RPBE predicts that the (001) face of niobium nitride (Nb12N13) (I-4m2) (slab: large) has an adsorption energy of CO by RPBE of -0.01 eV. r2SCAN+rVV10 gives lead zinc fluoride (PbZnF6) (R-3) a shear modulus of 25 GPa and a Young's modulus of 61 GPa. r2SCAN+D4 gives CuAl2O3(OH) (P21/c) an energy of formation of -2.4 eV/atom. r²SCAN gives SrNbON (P63mc) a net moment of 0.0 μB/atom. r²SCAN gives the (103) face of uranium zirconium carbide (UZr2C3) (Immm) (remark: on (103), N next to U, H to C and U) a barrier to splitting adsorbed NH3 in r2SCAN of 0.70 eV and a transition-state energy for splitting NH3 in r2SCAN of -0.08 eV. r²SCAN gives niobium phosphide (Nb5P4) (I4/m) a bulk modulus of 124 GPa. r2SCAN+rVV10 gives lead bismuth telluride (PbBi3Te6) (R-3m) a net moment of 0.0 μB/atom. r²SCAN predicts that the (100) face of scandium platinum tin antimonide (Sc2Pt2SnSb) (P-4m2) has a surface energy of 1.4 J/m2. r²SCAN gives GeVO4 (Cmmm) a bulk modulus of 262 GPa. r²SCAN predicts that Ag7CmTiV7O8F32 (P1) has a density of 4.89 g/cm³, an energy above competing phases of 24 meV/atom and a cohesive energy of 4.65 eV/atom. r²SCAN predicts that Hf2N2Po (P21/m) has a density of 10.54 g/cm³, an energy above competing phases of 9 meV/atom and a cohesive energy of 6.43 eV/atom. r²SCAN predicts that molybdenum boride (Mo3B2) (P4/mbm) has a net moment of 0.0 μB/atom. r²SCAN gives Co2Ni3P3 (I4/mmm) a shear modulus of 66 GPa and a Young's modulus of 178 GPa. r²SCAN gives CdAu2O4 (I41/a) a density of 10.64 g/cm³, an energy above competing phases of -125 meV/atom and a cohesive energy of 3.34 eV/atom. r²SCAN predicts that the (001) face of zirconium aluminum germanide (ZrAl2Ge) (Pmma) has a surface energy of 1.1 J/m2. TASK predicts that ScTa3N6 (Ia-3) has a calculated excess of the least direct gap over the band gap in TASK of 0.16 eV.